With r2SCAN+rVV10, we obtain for a (001) superlattice of perovskite SrTiO3 and BaTiO3 (1 and 1 cation planes in turn, stress-free, space group Cm) (remark: not checked against measurements) an ECN of Ba of 11.9, a largest barium shift from the ideal position of 0.07 Å, a mean titanium–ligand distance of 1.954 Å, a shortest Ti–ligand distance of 1.863 Å, an ECN of Ti of 5.6 and a largest titanium shift from the ideal position of 0.16 Å.